InGaZnO4 in the amorphous state, O atom (bonded to 1 In, 1 Ga and 1 Zn; 3.60 Å from the defect) at an O vacancy holding one H (charge -1; as H on metal; the missing O was bonded to 1 In, 2 Ga and 1 Zn; nearest metals Zn at 1.8 Å, Ga at 2.2 Å, Ga at 2.4 Å, In at 2.5 Å and Ga at 2.9 Å)
functional: r2SCAN
remark: not checked against measurements; a learned potential made the glass; it may ionize in a larger cell; metals trap two of the electrons, and in HSE06 such forms are almost never as stable as charge +1; includes a lasting rearrangement of the glass; without the cell's charged background, about 0.2 eV higher per unit of positive charge; with the core hole its sign may differ
O 1s binding energy shift in the initial-state approximation, relative to the O mean in the pristine film: -0.14 eV
initial-state O 1s core-level binding energy shift relative to the same atom in the defect-free structure: 0.07 eV